Calculated properties

| Crystal | System | Method | Remark | Result |
|---|---|---|---|---|
| amorphous mixed oxide of indium, gallium and zinc in the atomic proportions 1:1:2 | O atom (bonded to 1 In, 1 Ga and 1 Zn; 3.67 Å from the defect) at interstitial H (charge -1; as a hydroxyl; nearest metals Zn at 2.5 Å, Zn at 2.6 Å, Ga at 2.7 Å, In at 2.9 Å and Zn at 3.0 Å) | LAK on r2SCAN geometries | such values missed their lab check; a learned potential made the glass; metals trap two of the electrons, and in HSE06 such forms are almost never as stable as charge +1; includes a lasting rearrangement of the glass | C_Q(¹⁷O) 2.80 MHz |
| amorphous mixed oxide of indium, gallium and zinc in the atomic proportions 10:1:1 | O atom (bonded to 2 In and 1 Ga; 3.18 Å from the defect) at an O vacancy (charge 0; the missing O was bonded to 2 In, 1 Ga and 1 Zn; nearest metals In at 1.4 Å, Ga at 1.7 Å, In at 2.5 Å, Zn at 2.6 Å and In at 3.5 Å) | LAK on r2SCAN geometries | such values missed their lab check; a learned potential made the glass | C_Q(¹⁷O) 4.73 MHz |
| amorphous In-Ga-Zn oxide (In:Ga:Zn = 1:1:4) | O atom (bonded to 1 In and 3 Zn at 1.96 to 2.18 Å), defect-free, quenched sample 5 | r2SCAN with semicore states | such values missed their lab check; a learned potential made the glass | C_Q(¹⁷O) -1.38 MHz |
| amorphous In-Ga oxide (In:Ga = 3:1) | O atom (bonded to 4 In; 3.88 Å from the defect) at interstitial H (charge -1; as a hydroxyl; nearest metals In at 2.4 Å, Ga at 2.6 Å, In at 2.6 Å, In at 2.7 Å and In at 2.8 Å) | LAK on r2SCAN geometries | such values missed their lab check; a learned potential made the glass; it may ionize in a larger cell; metals trap two of the electrons, and in HSE06 such forms are almost never as stable as charge +1 | C_Q(¹⁷O) -2.10 MHz |
| amorphous In-Ga-Zn oxide (In:Ga:Zn = 1:2:1) | O atom (bonded to 1 In and 3 Zn; 2.78 Å from the defect) at interstitial H (charge -1; as a hydroxyl; nearest metals Ga at 2.2 Å, Zn at 2.4 Å, Zn at 2.5 Å, Ga at 2.5 Å and Zn at 2.6 Å) | HSE06 on r2SCAN geometries | such values missed their lab check; a learned potential made the glass; metals trap two of the electrons, and in HSE06 such forms are almost never as stable as charge +1; includes a lasting rearrangement of the glass | C_Q(¹⁷O) -1.92 MHz |
| amorphous mixed oxide of indium, gallium and zinc in the atomic proportions 5:1:3 | O atom (bonded to 3 In and 1 Zn at 2.00 to 2.22 Å), quenched structure 6, no defects | LAK on r2SCAN geometries | such values missed their lab check; a learned potential made the glass | C_Q(¹⁷O) 4.24 MHz |
| amorphous In-Ga-O with In:Ga = 1:1 | O atom (bonded to 3 In; 3.92 Å from the defect) at interstitial H (charge -1; as a hydroxyl; nearest metals Ga at 2.5 Å, In at 2.5 Å, In at 2.7 Å, In at 2.7 Å and In at 2.8 Å) | r²SCAN | such values missed their lab check; a learned potential made the glass; it may ionize in a larger cell; metals trap two of the electrons, and in HSE06 such forms are almost never as stable as charge +1; includes a lasting rearrangement of the glass | C_Q(¹⁷O) 6.89 MHz; quadrupolar asymmetry parameter η$_{Q}$ 0.08 |
| amorphous Ga-Zn-O with Ga:Zn = 5:1 | O atom (bonded to 3 Ga; 2.49 Å from the defect) at an O vacancy with one H 4.0 Å away (charge +1; as H on metal; the missing O was bonded to 3 Ga; the metals nearest to the vacant site are Ga at 1.7 Å, Ga at 2.1 Å, Ga at 2.4 Å, Ga at 3.0 Å and Ga at 3.4 Å) | LAK on r2SCAN geometries | such values missed their lab check; a learned potential made the glass; includes a lasting rearrangement of the glass | C_Q(¹⁷O) 3.42 MHz |
| amorphous In-Ga-O with In:Ga = 1:2 | O atom (bonded to 2 In and 2 Ga at 1.91 to 2.58 Å), quenched structure 4, no defects | r2SCAN with semicore states | such values missed their lab check; a learned potential made the glass | C_Q(¹⁷O) 3.10 MHz |
| amorphous In-Zn-O with In:Zn = 2:1 | O atom (bonded to 3 In; 2.64 Å from the defect) at an O vacancy holding two H (charge 0; as two H on metals; the missing O was bonded to 4 In; nearest metals In at 1.7 Å, In at 2.4 Å, In at 2.4 Å, In at 2.8 Å and Zn at 3.7 Å) | r²SCAN | such values missed their lab check; a learned potential made the glass; includes a lasting rearrangement of the glass | C_Q(¹⁷O) 4.32 MHz; quadrupolar asymmetry parameter η$_{Q}$ 0.72 |
| amorphous Ga-Zn-O with Ga:Zn = 1:1 | O atom (bonded to 2 Ga and 1 Zn; 2.01 Å from the defect) at interstitial H (charge +1; as a hydroxyl; nearest metals Zn at 2.4 Å, Zn at 2.5 Å, Zn at 2.5 Å, Ga at 3.0 Å and Zn at 3.0 Å) | HSE06 on r2SCAN geometries | such values missed their lab check; a learned potential made the glass | C_Q(¹⁷O) -3.73 MHz |
| amorphous mixed oxide of indium, gallium and zinc in the atomic proportions 1:3:2 | O atom (bonded to 1 In, 1 Ga and 2 Zn; 3.49 Å from the defect) at interstitial H (charge -1; as H on metal; nearest metals Zn at 1.8 Å, In at 2.0 Å, Zn at 2.0 Å, Ga at 3.1 Å and Zn at 3.6 Å) | r²SCAN | such values missed their lab check; a learned potential made the glass; usually not the lowest form at this charge; includes a lasting rearrangement of the glass | C_Q(¹⁷O) 3.32 MHz; quadrupolar asymmetry parameter η$_{Q}$ 0.58 |
| amorphous In-Ga-O with In:Ga = 2:1 | O atom (bonded to 3 In and 1 Ga; 3.54 Å from the defect) at an O vacancy (charge +2; the missing O was bonded to 2 In and 2 Ga; nearest metals Ga at 2.3 Å, Ga at 2.3 Å, In at 2.4 Å, In at 2.4 Å and In at 3.6 Å) | r²SCAN | such values missed their lab check; a learned potential made the glass | C_Q(¹⁷O) 2.41 MHz; quadrupolar asymmetry parameter η$_{Q}$ 0.60 |
| Ga$_{2}$O$_{3}$ in the amorphous state | O atom (bonded to 3 Ga; 2.33 Å from the defect) at an O vacancy (charge +2; the missing O was bonded to 3 Ga; nearest metals Ga at 1.9 Å, Ga at 2.4 Å, Ga at 2.7 Å, Ga at 3.0 Å and Ga at 3.2 Å) | HSE06 on r2SCAN geometries | such values missed their lab check; a learned potential made the glass | C_Q(¹⁷O) 6.27 MHz |
| amorphous In-Ga-O with In:Ga = 1:5 | O atom (bonded to 3 Ga at 1.84 to 1.89 Å) (the highest in coupling of 3 such), quenched structure 6, no defects | r2SCAN with semicore states | such values missed their lab check; a learned potential made the glass | C_Q(¹⁷O) 6.00 MHz |
| amorphous mixed oxide of indium, gallium and zinc in the atomic proportions 2:1:2 | O atom (neighbours Zn at 1.96 Å (which has 4 O), Ga at 2.04 Å (5 O), In at 2.11 Å (6 O), Zn at 2.24 Å (5 O); 3.94 Å from the defect) at an O vacancy holding two H (charge 0; as two H on metals; the missing O was bonded to 2 In and 1 Zn; nearest metals Zn at 2.0 Å, In at 2.1 Å, Zn at 2.9 Å, In at 3.1 Å and Zn at 3.4 Å) | r²SCAN | such values missed their lab check; a learned potential made the glass; includes a lasting rearrangement of the glass | C_Q(¹⁷O) 3.08 MHz; quadrupolar asymmetry parameter η$_{Q}$ 0.64 |
| amorphous In-Zn-O with In:Zn = 1:5 | O atom (bonded to 1 In and 3 Zn; 3.65 Å from the defect) at an O vacancy holding one H (charge -1; as H on metal; the missing O was bonded to 1 In and 3 Zn; nearest metals Zn at 1.6 Å, Zn at 1.9 Å, In at 2.1 Å, Zn at 2.5 Å and Zn at 3.1 Å) | r²SCAN | such values missed their lab check; a learned potential made the glass; it may ionize in a larger cell; metals trap two of the electrons, and in HSE06 such forms are almost never as stable as charge +1 | C_Q(¹⁷O) -2.60 MHz; quadrupolar asymmetry parameter η$_{Q}$ 0.82 |
| amorphous InGaZnO4 (cooled at 270 K/ps) | O atom (bonded to 2 Ga and 1 Zn; 2.33 Å from the defect) at an O vacancy (charge +2; the missing O was bonded to 1 In and 2 Ga; nearest metals Ga at 2.0 Å, In at 2.1 Å, In at 2.8 Å, Ga at 3.0 Å and Ga at 3.1 Å) | LAK on r2SCAN geometries | such values missed their lab check; a learned potential made the glass | C_Q(¹⁷O) 5.26 MHz |
| amorphous mixed oxide of indium, gallium and zinc in the atomic proportions 1:3:6 | O atom (bonded to 1 In and 3 Zn; 2.70 Å from the defect) at an O vacancy holding one H (charge -1; as H on metal; the missing O was bonded to 3 In and 1 Zn; nearest metals In at 2.1 Å, Zn at 2.3 Å, In at 2.4 Å, In at 2.4 Å and In at 3.1 Å) | r²SCAN | such values missed their lab check; a learned potential made the glass; it may ionize in a larger cell; metals trap two of the electrons, and in HSE06 such forms are almost never as stable as charge +1 | C_Q(¹⁷O) -2.50 MHz; quadrupolar asymmetry parameter η$_{Q}$ 0.61 |
| amorphous mixed oxide of indium, gallium and zinc in the atomic proportions 1:4:1 | O atom (of a hydroxyl; neighbours Ga at 1.89 Å (which has 3 O), In at 2.22 Å (6 O); H at 0.983 Å; 0.98 Å from the defect) at an O vacancy holding two H (charge +2; as one H on metal and a hydroxyl; the missing O was bonded to 3 Ga; nearest metals Ga at 1.5 Å, Zn at 2.9 Å, Ga at 3.0 Å, Ga at 3.0 Å and Ga at 3.0 Å) | HSE06 on r2SCAN geometries | such values missed their lab check; a learned potential made the glass; includes a lasting rearrangement of the glass; the sign means little, as η is near 1 | C_Q(¹⁷O) 4.97 MHz; quadrupolar asymmetry parameter η$_{Q}$ 0.79 |
| amorphous In-Zn-O with In:Zn = 5:1 | O atom (bonded to 4 In at 2.16 to 2.43 Å), quenched structure 4, no defects | r2SCAN with semicore states | such values missed their lab check; a learned potential made the glass | C_Q(¹⁷O) 2.18 MHz |
| amorphous mixed oxide of indium, gallium and zinc in the atomic proportions 2:3:1 | O atom (bonded to 1 In and 2 Ga; 3.83 Å from the defect) at an O vacancy holding one H (charge +1; as H on metal; the missing O was bonded to 2 In and 2 Ga; nearest metals Ga at 1.9 Å, Ga at 2.2 Å, In at 2.4 Å, In at 2.4 Å and Zn at 3.5 Å) | HSE06 on r2SCAN geometries | such values missed their lab check; a learned potential made the glass | C_Q(¹⁷O) 6.11 MHz |
| amorphous In-Zn-O with In:Zn = 1:3 | O atom (neighbours Zn at 1.89 Å (which has 3 O), Zn at 1.91 Å (4 O), Zn at 1.92 Å (4 O); 2.89 Å from the defect) at an O vacancy holding one H (charge -1; as H on metal; the missing O was bonded to 1 In and 3 Zn; nearest metals Zn at 1.5 Å, Zn at 1.9 Å, In at 2.2 Å, Zn at 2.7 Å and Zn at 2.9 Å) | LAK on r2SCAN geometries | such values missed their lab check; a learned potential made the glass; it may ionize in a larger cell; metals trap two of the electrons, and in HSE06 such forms are almost never as stable as charge +1; the sign means little, as η is near 1 | C_Q(¹⁷O) 2.46 MHz; quadrupolar asymmetry parameter η$_{Q}$ 0.96 |
| amorphous Ga-Zn-O with Ga:Zn = 1:2 | O atom (bonded to 1 Ga and 3 Zn at 1.89 to 2.09 Å) (the 2nd highest in coupling of 3 such), quenched structure 5, no defects | r2SCAN with semicore states | such values missed their lab check; a learned potential made the glass | C_Q(¹⁷O) 2.32 MHz |